Simulation summary

FeCu3Se4 (P-43m, no. 215) was studied in SevenNet-l3i5 (machine-learned potential), where its shear modulus (Hill average) equals 11.22 GPa, its Young's modulus (Hill average) equals 30.30 GPa, its elastic constant C11 equals 49.52 GPa, its elastic constant C12 equals 26.01 GPa, its elastic constant C44 equals 10.87 GPa and its Poisson's ratio (Hill average) equals 0.351.

Within DFT-PBEsol, BaHOBr (P63mc, no. 186) is found to have a calculated band gap of 4.47 eV.